DFT results

DD-PBE0 on HSE06 geometries run on α-Al2O3, C(O)–Y(Al) pair, charge 0, spin 1, about C1 symmetry, nucleus: Y with 5 O at 2.06 to 2.33 Å and 1 C at 2.35 Å, part of the defect, 2.35 Å from the atom with the most spin (remark: the isotropic part lacks core polarization) finished: ⁸⁹Y isotropic hyperfine coupling constant = -32.2 MHz, anisotropic ⁸⁹Y hyperfine parameter b (A∥ = a + 2b) = -4.94 MHz
PBEsol on HSE06 geometries run on zircon-type ZrSiO4, Y(Zr)–Y(Zr) pair, charge -1, spin 1/2, about Cs symmetry, nucleus: Y with 8 O at 2.22 to 2.47 Å, part of the defect, 2.47 Å from the atom with the most spin (remark: the isotropic part lacks core polarization) finished: ⁸⁹Y isotropic hyperfine coupling constant = 2.09 MHz, anisotropic ⁸⁹Y hyperfine parameter b (A∥ = a + 2b) = 0.08 MHz
PBEsol on HSE06 geometries run on cubic Y2O3 (Ia-3), N on O's site next to a vacancy of O, charge 0, spin 1/2, about C1 symmetry, nucleus: Y with 5 O at 2.22 to 2.30 Å, with the most spin (remark: hardly checked against measurements for such a metal; the orbital term is left out, and may be large; the isotropic part lacks core polarization) finished: ⁸⁹Y isotropic hyperfine coupling constant = -72.8 MHz, anisotropic ⁸⁹Y hyperfine parameter b (A∥ = a + 2b) = -6.21 MHz
hybrid DFT (HSE06) run on α-quartz GeO2 (P3121), F on O's site next to Y on Ge's site, charge -1, spin 1/2, about C1 symmetry, nucleus: Y with 3 O at 2.06 to 2.09 Å and 1 F at 2.16 Å, part of the defect, 3.11 Å from the atom with the most spin (remark: this charge is never the stable one; the isotropic part lacks core polarization) finished: ⁸⁹Y isotropic hyperfine coupling constant = -22.6 MHz, anisotropic ⁸⁹Y hyperfine parameter b (A∥ = a + 2b) = -2.78 MHz
r2SCAN on HSE06 geometries run on HfZrO4 (Pc), F on O's site next to Y on Zr's site, polar orthorhombic phase, Hf and Zr in alternate (001) planes, charge +1, spin 1/2, on the O site with 1 Hf and 2 Zr at a mean 2.11 Å, about C1 symmetry, nucleus: Y with 1 F at 2.20 Å and 6 O at 2.20 to 2.37 Å, part of the defect, 2.37 Å from the atom with the most spin (remark: a lower, rearranged state exists; the isotropic part lacks core polarization) finished: ⁸⁹Y isotropic hyperfine coupling constant = 1.66 MHz, anisotropic ⁸⁹Y hyperfine parameter b (A∥ = a + 2b) = -0.55 MHz
PBEsol on HSE06 geometries run on wurtzite AlN (#186), Y(Al)–V(N) pair, charge -2, spin 1/2, about Cs symmetry, nucleus: Y with 4 N at 2.22 to 2.90 Å, part of the defect and with the most spin (remark: hardly checked against measurements for such a metal; the orbital term is left out, and may be large; the isotropic part lacks core polarization) finished: ⁸⁹Y isotropic hyperfine coupling constant = -12.4 MHz, anisotropic ⁸⁹Y hyperfine parameter b (A∥ = a + 2b) = -12.3 MHz
PBEsol on HSE06 geometries run on monoclinic HfO2 (#14), F(O)–Y(Hf) pair, charge +1, spin 1/2, on the O site with 3 Hf at a mean 2.08 Å, about C1 symmetry, nucleus: Y with 6 O at 2.15 to 2.40 Å and 1 F at 2.23 Å, part of the defect, 2.4 Å from the atom with the most spin (remark: the isotropic part lacks core polarization) finished: ⁸⁹Y isotropic hyperfine coupling constant = 0.98 MHz, anisotropic ⁸⁹Y hyperfine parameter b (A∥ = a + 2b) = -0.51 MHz
r2SCAN on HSE06 geometries run on m-ZrO2, Y(Zr) defect, charge 0, spin 1/2, about C1 symmetry, nucleus: Y with 7 O at 2.17 to 2.37 Å, part of the defect, 2.37 Å from the atom with the most spin (remark: a lower, rearranged state exists; the isotropic part lacks core polarization) finished: ⁸⁹Y isotropic hyperfine coupling constant = 3.35 MHz, anisotropic ⁸⁹Y hyperfine parameter b (A∥ = a + 2b) = 0.11 MHz